Calculated properties

According to r²SCAN ΔSCF on HSE06 geometries, a Hf atom (bonded to 5 O at 1.96 to 2.40 Å; 1.8 Å from the defect's centre; 1.3 Å into the monoclinic HfO2 from the interface) at an O vacancy (charge -2; 2.5 Å into the monoclinic HfO2 from the interface) in a stack of monoclinic HfO2(001) on amorphous SiO2 (remark: atoms' shifts narrowly missed their lab check; one small model of the interface; the frozen core made Hf's shifts 21% too large in test molecules) has a Hf 4f XPS chemical shift from the mean line inside the monoclinic HfO2 layer of the defect-free stack of -2.59 eV.
At the r²SCAN level, rutile GeO2 (P42/mnm) doped with Ti on 2.08% of the Ge sites (7.5×10²⁰ cm⁻³) (neutral dopants in a periodic supercell, undoped r2SCAN lattice parameters, without SOC) (remark: the same calculation in HSE06 missed its lab check) shows a calculated doping-induced band gap change between the host-like band edges of 0.095 eV.